DFT results

1. short-circuited Ru(0001)/Pca2_1-ZrO₂(111)/Ru(0001) heterostructure, 6 cation planes thick, hcp Ru strained to fit the film, abrupt single-domain model, polarization counted from cubic fluorite, with 1/2 O added and 1/2 H added for each outermost cation at its top interface, polarized toward the top interface: r2SCAN+rVV10 (remark: not checked against measurements; includes any change in the interface's reconstruction) hydroxylation energy of the stoichiometric interface relative to O₂ and H₂ at 0 K, uncorrected -3.48 eV per OH added
2. a shorted capacitor of polar (Pca21) Hf0.5Zr0.5O2 (001) between Si-ended CoSi2(001) electrodes, 8 cation planes thick, ordered alloy, fluorite-type CoSi2 strained to fit the film, abrupt single-domain model, polarization counted from cubic fluorite, with 1/2 O added and 1/2 H added for each outermost cation at its top interface, polarized away from the top interface: PBEsol with a finer k-mesh on r2SCAN+rVV10 geometries (remark: not checked against measurements; the electrode is strained by up to 5.1%; an electrode reconstructed; includes any change in the interface's reconstruction) hydroxylation energy of the stoichiometric interface relative to O₂ and H₂ at 0 K, uncorrected -4.40 eV per OH added